Simulation summary

In2GaPAs2 (Cm), (010) surface, 6.2 Å film
functional: WC
ionization energy: 5.01 eV

Au2Ti (I4/mmm), (001) surface, film 8.5 angstroms in thickness
functional: PBE
remark: doubtful
work function: 4.86 eV

WNbCN (Pmm2)
functional: r²SCAN+SOC
density of states within about 0.4 eV of the Fermi level: 0.108 states/eV per atom

ordered Al0.25In0.75Sb (P-43m)
functional: LDA
calculated band gap: 0.22 eV

WSSe (P-3m1), atomically thin sheet, 1-layer
functional: HSE06@PBE
remark: doubtful
ionization energy: 5.93 eV

AuNa3S2 (R-3c), neutral hydrogen interstitial (H_i), 24-atom cell, μ_i = μ_i(pure element)
functional: PET-OMat-S (machine-learned potential)
defect formation energy: 1.54 eV

ε-HfH2
functional: optB88-vdW
remark: doubtful
mean Fermi velocity: 5.145 10⁵ m/s

Bi2O2S (I4/mmm), (100) surface, 7.6 Å film
functional: PBEsol
mean distance to the nearest neighbour: 2.279 Å
distance between the film's outermost nuclei: 6.093 Å
shortest distance between two atoms: 2.090 Å

SnCdAs2 (R-3m), (11-20) surface, film 4.0 angstroms in thickness
functional: PET-MAD-S 1.6 (machine-learned potential)
surface energy: 0.30 J/m2

Ta2O5 (Cmmm), (110) surface, film 14.9 angstroms in thickness
functional: MACE-MPA-0 (machine-learned potential)
surface energy: 0.59 J/m2

ordered W0.75Mo0.25Te1.75Se0.25 (Pm)
functional: PBE+D3(BJ)
energy of formation: -0.15 eV/atom

SrIn2Al2 (Imm2)
functional: PET-OMat-S (machine-learned potential)
lowest optical phonon at the zone centre (negative if imaginary): 27.11 cm⁻¹

Re2C (P6_3/mmc), neutral vacancy on the carbon sublattice (VC), supercell size: 24 atoms, chemical potential limit: Re-rich
functional: PBEsol
defect formation energy: 1.52 eV

CuNaAs (P6_3/mmc), (11-20) surface, film 4.1 angstroms in thickness
functional: PBE
work function: 4.57 eV

cuprostibite (Cu2Sb), (001) surface, film 6.2 angstroms in thickness
functional: LDA
remark: doubtful
density of states within about 0.2 eV of the Fermi level: 0.363 states/eV per atom

In4As2PSb (P-42m)
functional: LDA
shear modulus (Hill average): 26.45 GPa
Young's modulus (Hill average): 68.86 GPa
highest zone-centre vibration of the computed cell: 294.3 cm⁻¹
energy of mixing from In4P3Sb and In4As3Sb in the P-43m structure: 1.918 meV/atom
Poisson's ratio (Hill average): 0.301
Vickers hardness (empirical estimate): 3.994 GPa

hexagonal Gd2O3 (P-3m1), (0001) surface, 17.5 Å film
functional: SevenNet-0+D3(BJ) (machine-learned potential)
surface energy: 1.14 J/m2

SnSeS (Imma), (110) surface, 13.5 Å film
functional: PBE
mean distance to the nearest neighbour: 2.607 Å
distance between the film's outermost nuclei: 11.61 Å
shortest distance between two atoms: 2.502 Å

Ti6GaAl5 (C2/m), neutral Al vacancy (site 1 of 3), 36-atom cell
functional: PBEsol
density of states within about 0.4 eV of the Fermi level: 0.894 states/eV per atom

ordered In0.5Ga1.5O3 (Cm), neutral vacancy on the gallium sublattice (VGa) (site 3 of 3), 30-atom cell, μ_i = μ_i(pure element)
functional: PBE
defect formation energy: 9.21 eV

In2GaN3 (P3m1), Pb substituting for In (site 4 of 4), 1 in 12
functional: PET-OMat-S (machine-learned potential)
substitution energy: 1.89 eV

RuPd3 (P6_3/mmc), neutral palladium on the ruthenium site (PdRu), 24 atoms/cell
functional: revTPSS
density of states within about 0.4 eV of the Fermi level: 1.385 states/eV per atom
spin polarisation near the Fermi level: 1.32 %
net spin moment of the cell: 9.904 μB
largest spin moment on one atom: 1.323 μB

zinc blende Sn0.5Ge0.5, (110) surface, H-terminated 10.8 Å slab
functional: PBE+SOC
electron affinity: 3.89 eV

A15 Ta, (001) surface, film 8.5 angstroms in thickness
functional: PBE+rVV10L
density of states within about 0.2 eV of the Fermi level: 1.461 states/eV per atom

VS2 (P-3m1), atomically thin sheet, 1-layer
functional: PBE+D3(BJ)
work function: 5.42 eV

CuTe, substitutional phosphorus impurity at the tellurium site (PTe) in a sheet, 12.5% P-doped
functional: LDA
density of states within about 0.4 eV of the Fermi level: 0.368 states/eV per atom

Ni3Fe2Mn (Pmmm), (110) surface, film 4.0 angstroms in thickness
functional: r²SCAN
net moment: 2.00 μB/atom

fcc Cu, (111) surface, film 10.3 angstroms in thickness
functional: PBEsol+D3(BJ)
remark: doubtful: it includes the strain energy of another functional's geometry
surface energy: 2.60 J/m2
experiment: Cu (Fm-3m): mean surface energy 1.72 J/m² (polycrystal)

Ga3PAsSb (Cm)
functional: PET-OMAD-S (machine-learned potential)
remark: without LO-TO splitting
top optical phonon: 345 cm-1

Ta3Hf2 (C2/m)
functional: PET-OMAD-S (machine-learned potential)
energy of formation: 0.09 eV/atom

cuprite Cu2O, substitutional fluorine impurity at the oxygen site (FO), on 1 of 8 sublattice sites
functional: revPBE
remark: doubtful: it includes the strain energy of another functional's geometry
substitution energy: 0.91 eV

L12 MnPt3 (Pm-3m), (111) surface, film 6.8 angstroms in thickness
functional: PBE
work function: 5.23 eV